Calculated properties

Formula, Theory, Height of Ir above the clean surface's top atoms [Å], Displacement of Ir from the lattice site [Å], Distance from Ir to the nearest Co [Å], Distance from Ir to the nearest Si [Å], Bader charge of Ir [e], Largest displacement of a host atom [Å]
single Ir_Si defect 4.5 Å beneath the Si-terminated CoSi2(111) surface, rev-vdW-DF2, -4.51, 0.02, 2.34, 2.68, -0.55, 0.08